{"compound": "Si", "space_group": "Fd-3m", "system": "ordered alloy with boron at a site fraction x = 1/32 on the silicon sublattice, Si31B (I-43m), uncharged cell, stretched in the [111] direction with all other strains free to relax", "method": "r2SCAN", "remark": "past the peak, where the crystal may have given way", "Si-B bond length (most elongated bond of this type) under a tensile strain of 17.2% [Å]": 3.573}